We ran r²SCAN on HSE06 geometries on Cd on Ga's site next to S on N's site in wurtzite GaN (P63mc) (charge +1, spin 1/2, about C1 symmetry, nucleus: Ga with 4 N at 1.94 Å, 1.94 Å from the atom with the most spin) and found that its nuclear quadrupole coupling constant (NQCC) of gallium-69 is 7.15 MHz and its spin density integrated over the atom's Voronoi cell is -0.003 electrons.